Computed values

a (11-20)-oriented Mg2AsI surface in R3m (d_slab = 8.9 Å) was studied in PW91, where its ionization potential equals 5.1 eV.

The (11-20) surface of Ni2PAs in P-6m2 (7.0 Å film) was studied in GGA-PBEsol, where its density of states within about 0.2 eV of the Fermi level equals 0.430 states/eV per atom.

Within GGA-PBEsol, a (100)-oriented InBi surface in P4/nmm (d_slab = 12.2 Å) is found to have a mean distance to the nearest neighbour of 3.127 Å, a distance between the film's outermost nuclei of 9.627 Å and a shortest distance between two atoms of 3.103 Å.

Ag substituting for Pd in C15 Laves phase BaPd2 in Fd-3m (1 in 16) was studied in GGA-PBE (remark: doubtful: it includes the strain energy of another functional's geometry), where its substitution energy equals 0.7 eV.

Within GGA-PBE, the (100) surface of Ta2O5 in Pmmn (3.8 Å film) is found to have an electron affinity of 3.9 eV. In experiments on Ta2O5 (phase not stated), the electron affinity is 3.2 eV.

a (110)-oriented RuCo3Al4 surface in P4/mmm (d_slab = 10.1 Å) was studied in GGA-PBEsol, where its mean distance to the nearest neighbour equals 2.441 Å, its distance between the film's outermost nuclei equals 8.316 Å and its shortest distance between two atoms equals 2.379 Å.

a (110)-oriented AuPdZn2 surface in Fm-3m (d_slab = 4.4 Å) was studied in PET-OMat-S (machine-learned potential), where its surface energy equals 0.8 J/m2.

The (110) surface of MnCoAl2 in P4/mmm (7.9 Å film) was studied in r²SCAN, where its calculated band gap equals 0.0 eV.

An atomically thin sheet of AlFeP2S6 was studied in LAK, where its magnetic moment equals 0.3 μB/atom.

a (11-20)-oriented ordered AlP0.5As0.5 surface in R3m (d_slab = 4.0 Å) was studied in HSEsol, where its calculated band gap equals 2.8 eV.

An atomically thin sheet of rhombohedral MoS2 (2-layer-thick film) was studied in non-SCC DFTB+LJ (tight binding), where its electron effective mass equals 0.60 m_e.

a (110)-oriented BeTe surface in F-43m (d_slab = 11.9 Å) was studied in HSE, where its calculated smallest direct gap equals 2.906 eV. In the lab, bulk BeTe (F-43m) shows a smallest direct gap of 4.1 eV (298 K).

a (11-20)-oriented ordered Ge0.75Si0.25 surface in R3m (H-terminated 5.9 Å slab) was studied in DFT-LDA, where its distance between the film's outermost nuclei other than H equals 3.920 Å and its shortest distance between two atoms other than H equals 2.373 Å.

WO3 in P4/mmm ((001) biaxial strain, ε_∥ = -0.5%) was studied in GGA-PBEsol, where its lattice constant a equals 3.782 Å and its lattice constant c equals 3.812 Å.

A (001) thin film of SiO2 (ca. 9 Å thick, outermost oxygen exchanged for tellurium) was studied in HSEsol, where its calculated band gap equals 2.4 eV.

A neutral Hf-on-Ta antisite in HfTaSi2 in P4/mmm (32-atom cell) was studied in optB88-vdW, where its density of states within about 0.4 eV of the Fermi level equals 0.472 states/eV per atom.